Simulation summary

V_O + N near the interface of a-HfO2 on a-In2O3, 2.0 angstroms inside the HfO2 (amorphous) from interface 1 by TASK (remark: one site in one model; shallow levels aren't counted; the passivant doesn't stay bonded at the defect; the defect moves or rebonds away from this site; includes a wider rearrangement of the stack; a more oxidized form may be more stable) -> q(EF = E_VBM), a-In2O3 5 e, q(EF = E_CBM), a-In2O3 -1 e